[HSE] 2H-AlN, O at an interstitial site (O_{i}), overall spin moment 1 μB when the defect charge is -1, 0 μB when it is -2, metastable arrangement when it is -1 (remark: one charge is never the lowest (negative U); such values missed their lab check): spectral width of the emission at T = 0 K (e⁻ capture, initial q = -1) = 0.73 eV, FWHM at 0 K of the luminescence from hole capture by a centre of charge -2 = 0.44 eV
[DD-r²SCAN] diamond cubic Si in Fd-3m, Si self-interstitial (Si_{i}), net spin moment: 0 μB for charge 0, 1 μB for charge -1 (remark: such values missed their lab check): FWHM at 0 K of the luminescence from hole capture by a centre of charge -1 = 0.09 eV
[r²SCAN] zincblende InP, Cu replacing In (CuIn), net spin moment: 2 μB for charge 0, 1 μB for charge -1 (remark: such values missed their lab check): spectral width of the emission at T = 0 K (e⁻ capture, initial q = 0) = 0.10 eV, FWHM at 0 K of the luminescence from hole capture by a centre of charge -1 = 0.09 eV
[DD-r²SCAN] α-Al2O3 in R-3c, C on O's site next to interstitial H, net spin 1 μB at charge +2 and 0 μB at charge +1, in a metastable form at charge +2 (remark: one charge is never the lowest (negative U); such values missed their lab check): spectral width of the emission at T = 0 K (e⁻ capture, initial q = +2) = 0.92 eV, FWHM at 0 K of the luminescence from hole capture by a centre of charge +1 = 0.78 eV
[HISS] 4H-SiC in P63mc, Ge on Si's site next to Si on C's site, on the hexagonal site of Si and the quasi-cubic site of C, net spin 1 μB at charge +1 and 0 μB at charge 0 (remark: the same atoms are lower as another defect; such values missed their lab check): spectral width of the emission at T = 0 K (e⁻ capture, initial q = +1) = 0.44 eV
[HSE] monoclinic HfO2 in P21/c, W at an interstitial site (W_{i}), net spin moment: 0 μB for charge +2, 1 μB for charge +1 (remark: the host also self-traps holes; such values missed their lab check): FWHM at 0 K of the luminescence from hole capture by a centre of charge +1 = 0.39 eV
[DD-r²SCAN] zincblende GaP, Hg replacing Ga (HgGa), net spin moment: 1 μB for charge 0, 0 μB for charge -1 (remark: depends on the cell's size; such values missed their lab check): spectral width of the emission at T = 0 K (e⁻ capture, initial q = 0) = 0.11 eV, FWHM at 0 K of the luminescence from hole capture by a centre of charge -1 = 0.09 eV
[HISS] rutile SnO2 in P42/mnm, N on O's site, net spin 2 μB at charge +3 and 1 μB at charge +2 (remark: it has rearranged away from the named sites; one charge is never the lowest (negative U); such values missed their lab check): spectral width of the emission at T = 0 K (e⁻ capture, initial q = +3) = 0.60 eV
[HISS] beta-Si3N4 in P63/m, Hf on Si's site next to interstitial O, net spin 1 μB at charge -1 and 0 μB at charge -2, in a metastable form at charge -2 (remark: one charge is never the lowest (negative U); such values missed their lab check): spectral width of the emission at T = 0 K (e⁻ capture, initial q = -1) = 0.70 eV, FWHM at 0 K of the luminescence from hole capture by a centre of charge -2 = 0.55 eV
[HSE] alpha-BeO, Be monovacancy (VBe), net spin moment: 1 μB for charge -1, 0 μB for charge -2 (remark: such values missed their lab check): spectral width of the emission at T = 0 K (e⁻ capture, initial q = -1) = 0.93 eV